Calculated properties

| compound | space group | case | functional | remark | result |
|---|---|---|---|---|---|
| Ba$_4$IrO$_6$ | R$\bar{3}$c | iridium-site platinum, sublattice concentration 1/4 | r2SCAN | - | lattice constant a 10.25 Å; lattice constant c 12.64 Å; mean distance from the doped site to its 6 nearest neighbours 2.089 Å; change in volume per atom 0.180 % |
| VCo$_2$Ga | Fm$\bar{3}$m | cobalt-site iridium, Ir doping level: 12.5% | PBEsol | doubtful: the average over energy may be far from the value at the Fermi level itself, and can even change the other way | density of states within about 0.4 eV of the Fermi level 0.780 states/eV per atom |
| V$_5$PtC$_2$ | Immm | - | r2SCAN+rVV10 | - | energy of formation -0.53 eV/atom |
| RhPdGa | I4mm | palladium-site cadmium, sublattice concentration 1/9 | r2SCAN | - | density of states within about 0.4 eV of the Fermi level 0.562 states/eV per atom |
| Ge$_2$SSe | P3m1 | neutral sulfur antisite on the selenium site (site 1 of 3), 48-atom host supercell, chemical potentials taken from the elemental phases | PBEsol | - | defect formation energy -0.08 eV |
| Zr$_3$GaN | Cmcm | - | MACE-MPA-0 (machine-learned potential) | - | shear modulus (Hill average) 76.26 GPa; Young's modulus (Hill average) 194.9 GPa; highest zone-centre vibration of the computed cell 431.7 cm⁻¹; Poisson's ratio (Hill average) 0.278; longitudinal speed of sound in a polycrystal 5.963 km/s; transverse speed of sound in a polycrystal 3.305 km/s |
| ZrPtNi$_4$ | F$\bar{4}$3m | neutral interstitial nitrogen, 24-atom host supercell, chemical potentials taken from the elemental phases | r2SCAN | - | defect formation energy 1.40 eV |
| Cs$_2$ZrCl$_4$Br$_2$ | C2/m | - | WC | - | theoretical smallest direct gap 3.284 eV |
| Ta$_3$Nb$_2$C$_5$ | Immm | - | HSE06 | doubtful: it includes the strain energy of another functional's geometry | energy of formation -0.73 eV/atom |
| Ru$_3$CoNi$_2$ | Cm | (010) slab, film thickness 6.5 Å | BEEF-vdW | - | work function 4.80 eV |
| TaMoSe$_3$Te | - | molybdenum-site gallium (next to 3 Se and 3 Te) in a sheet, sublattice concentration 1/6 | r2SCAN | - | lattice constant a 3.468 Å; lattice constant b 11.96 Å; height between the outermost atoms 4.441 Å; change in area per atom 1.037 % |
| NbAu2 | P6/mmm | Hf substituting for Nb, 1 in 9 | r2SCAN+D3(BJ) | - | density of states within about 0.4 eV of the Fermi level 0.325 states/eV per atom |
| HfTi$_3$In$_2$Al$_2$ | I4mm | - | r2SCAN+rVV10+SOC | - | energy of formation -0.37 eV/atom |
| LiAg$_3$Ru$_2$O$_6$ | C2/m | (010) slab, film thickness 13.3 Å | HSE12 | - | net moment 0.27 μB/atom |
| Y$_3$PdIn$_2$Al$_3$ | P31m | neutral interstitial hydrogen, cell size N$_{atoms}$ = 27 | HSE06 | - | density of states within about 0.4 eV of the Fermi level 0.261 states/eV per atom |
| Si$_4$CGe$_3$ | Pmm2 | silicon-site bismuth (site 8 of 8), Bi doping level: 6.25% | r2SCAN | - | lattice constant a 3.725 Å; lattice constant b 3.813 Å; lattice constant c 21.33 Å; mean distance from the doped site to its 2 nearest neighbours 2.503 Å; change in volume per atom 3.187 % |
| Zr$_3$N$_4$ | R$\bar{3}$m | (11$\bar{2}$0) slab, film thickness 8.5 Å | PBEsol | - | electron affinity 2.47 eV |
| Ga$_4$Te$_2$SeS | - | neutral gallium vacancy defect (site 6 of 8) in a sheet, cell size N$_{atoms}$ = 32 | PBEsol+D3 | doubtful | work function 5.06 eV |
| V$_2$Fe | P$\bar{3}$m1 | - | PBEsol | - | lowest optical phonon at the zone centre (negative if imaginary) 240.7 cm⁻¹ |
| Fe$_5$Al$_6$ | Immm | - | MEAM (force field) | without LO-TO splitting | top optical phonon 443 cm-1 |
| Hf$_5$In$_3$ | Cmmm | neutral hafnium vacancy defect (site 3 of 3), cell size N$_{atoms}$ = 32 | N12 | - | density of states within about 0.4 eV of the Fermi level 0.885 states/eV per atom |
| Pd$_5$Ag$_3$ | Cmmm | - | r2SCAN | - | lattice constant a 7.882 Å; lattice constant b 8.087 Å; lattice constant c 3.946 Å; density 11.30 g/cm³; mean distance to the nearest neighbour 2.787 Å; mean distance from Ag to its 12 nearest neighbours 2.815 Å |
| Pt$_4$Ni$_5$ | - | thin (100)-oriented layer, around 8 Å thick, {110} surface in the parent cubic setting, substitutional Fe on the outermost Ni sites | r2SCAN | - | density of states within about 0.2 eV of the Fermi level 0.804 states/eV per atom; spin polarisation near the Fermi level -55.22 %; largest spin moment on one atom 3.358 μB |
| InSn$_3$Te$_4$ | P4/mmm | tin-site gallium (site 1 of 2), sublattice concentration 1/12 | r2SCAN+SOC | doubtful: it includes the strain energy of another functional's geometry | substitution energy 0.07 eV |
| SrMoO$_4$ | P2$_1$/c | (001) slab, film thickness 7.0 Å | HSE06 | - | mean distance to the nearest neighbour 1.878 Å; distance between the film's outermost nuclei 6.458 Å; shortest distance between two atoms 1.728 Å |
| CdSiP$_2$ chalcopyrite | - | silicon-site manganese, sublattice concentration 1/10 | r2SCAN | - | lattice constant a 5.686 Å; lattice constant c 10.56 Å; mean distance from the doped site to its 4 nearest neighbours 2.306 Å; change in volume per atom 0.472 % |
| MgNbPt$_2$ | P4/mmm | neutral interstitial hydrogen, 32-atom host supercell, chemical potentials taken from the elemental phases | HSE06 | doubtful: it includes the strain energy of another functional's geometry | defect formation energy 0.24 eV |
| TiMo3Te8 | Pmm2 | neutral Mo-on-Te antisite (site 4 of 4), 24-atom cell, from the pure elements | HSE06 | doubtful: it includes the strain energy of another functional's geometry | defect formation energy 4.35 eV |
| HgSnBi$_2$ | R$\bar{3}$m | - | HSE06 | doubtful: it includes the strain energy of another functional's geometry | energy of formation 0.13 eV/atom |
| ScPd$_6$Bi | P4/mmm | - | r2SCAN | - | lattice constant a 5.717 Å; lattice constant c 4.037 Å; density 11.23 g/cm³; mean distance to the nearest neighbour 2.804 Å; mean distance from Bi to its 12 nearest neighbours 2.889 Å |
| pyrochlore In$_2$Si$_2$O$_7$ | - | indium-site iridium, sublattice concentration 1/8 | WC | - | theoretical widest gap near the Fermi level 0.944 eV; theoretical gap between filled and empty levels 0.944 eV |
| K2Li2SeTe | P4mm | P substituting for Te, 1 in 4 | r2SCAN+D3(BJ) | - | net spin moment of the cell 1 μB; largest spin moment on one atom 0.489 μB |